According to r2SCAN+rVV10, rock-salt ZrB [Fm-3m] has a mass density of 5.74 g/cc, a ΔE vs. competing phases of 364 meV per atom, an atomisation energy per atom of 6.57 eV per atom and a D(EF) of 0.55 per eV per atom. Measurements on it find a density of 6.7 g/cm³ (NaCl type, from X-rays).
According to r2SCAN, of the electrons alone, at long wavelengths, orthorhombic Lu2 S3 [Pnma] has a birefringence magnitude of 0.088 and a refractive index n of 2.749.
At the r2SCAN meta-GGA level, tetragonal Ag1 Fe1 S2 [I-42d] shows a mass density of 4.55 g/cc, a ΔE vs. competing phases of -30 meV per atom and an atomisation energy per atom of 3.80 eV per atom. In experiments on it, the density is 4.53 g/cm³ (chalcopyrite).
According to HSE06 with spin-orbit coupling, tetragonal Bi2 C1 Hf2 K2 [I4/mmm] has a bandgap calculated using HSE06 with SOC of 0.00 eV.